DFT results

According to r2SCAN shifted to the HSE06 gap, ScInF4 (C2/c) has a long-wavelength refractive index of 1.77, a clamped-ion dielectric permittivity ε(∞) of 3.14, a real part of the complex refractive index at 589 nm of 1.83, a Δn (long-wavelength limit) of 0.074, a birefringence at 589 nm of 0.107 and an Abbe no. of 19.

At the r2SCAN+rVV10 shifted to the HSE06 gap level, CuGaICl3 (P1) shows a long-wavelength refractive index of 1.89, a clamped-ion dielectric permittivity ε(∞) of 3.57, a real part of the complex refractive index at 589 nm of 1.94, a Δn (long-wavelength limit) of 0.107, a birefringence at 589 nm of 0.125 and an Abbe no. of 25.